monoclinic Na2VOF4 (C2/c, no. 15) (temperature: 300 K) was studied in r2SCAN+U, where its median free path (heat carriers) equals 8.0 nm, its median speed (heat carriers) equals 2.5 km/s and its median lifetime (heat carriers) equals 2.4 ps.

tetragonal Cd2TeS (I-42d, no. 122) was studied in r2SCAN+rVV10 and r2SCAN (remark: signs depend on the cell's orientation), where its piezoelectric stress coefficient (e14) equals -0.21 C/m² and its piezoelectric stress coefficient (e36) equals -0.16 C/m².